Simulation summary

Crystal; Space group; System; Theory; Remark; Result
WMoCrC₃; No. 174; -; DFT-PBEsol; -; "C33 899.1 GPa; C44 285.7 GPa; Poisson's ratio νH in the Hill approximation 0.216; longitudinal wave speed cL in a polycrystal 8.236 km s⁻¹; polycrystalline transverse sound velocity 4.957 km s⁻¹; elastic Debye temperature θD 769.2 K"
IrIn₆; No. 123; at 4 GPa; HISS; without LO-TO splitting; top zone-centre optical mode 182 cm^-1
CuIn₄Sb; No. 12; keeping the AgIn₄Sb lattice; HISS+SOC; -; mean density of states in a window of roughly ±0.2 eV centred on EF 0.387 states/eV per atom
ScSnTe₃; No. 162; -; r2SCAN+D3(BJ); -; minimum optical phonon frequency ω_min at the Γ point (imaginary modes negative) 44.07 cm^-1
ZrFeNiSi₂; No. 119; -; DFT-HSE06; -; "C33 356.4 GPa; C44 129.4 GPa; Poisson's ratio νH in the Hill approximation 0.237; longitudinal wave speed cL in a polycrystal 7.476 km s⁻¹; polycrystalline transverse sound velocity 4.389 km s⁻¹; elastic Debye temperature θD 610.7 K"
Na₂La₂SSe₃; No. 156; -; SevenNet-0+D3(BJ) (machine-learned potential); -; "C44 7.40 GPa; Poisson's ratio νH in the Hill approximation 0.328; longitudinal wave speed cL in a polycrystal 3.458 km s⁻¹; polycrystalline transverse sound velocity 1.750 km s⁻¹; elastic Debye temperature θD 193.8 K"
Ni3PtAl4; Pmmm; -; HSE12s; -; mean density of states in a window of roughly ±0.2 eV centred on EF 0.228 states/eV per atom
In₂Ga₂AlSb₅; No. 119; -; sX-LDA; -; calculated electronic band gap 0.3 eV